r2SCAN+rVV10 gives a free-standing (100) film of 6 cation layers cut from polar orthorhombic (Pca21) ZrO2 (polar axis c, 1×2 cell, bare, doped with 1 Sn for Zr per 51 Å² cell, dopants in the outermost cation layer) (remark: not checked against measurements; the doped film is only metastable) an ECN_av(Sn) of 4.0, an average Sn bond length of 1.981 angstrom, an avg. Sn partial charge (Bader) of 2.40 e and an average change in bond vectors far from the dopants of 0.01 angstrom.